{"formula": "PrCoSi", "sg": "P4/nmm", "xc": "DFT-PBEsol", "DOS within ~0.2 eV of E_F [states/eV per atom]": 2.145, "spin polarisation near the Fermi level [%]": 68.40, "maximum site-projected spin moment [μB]": 1.919}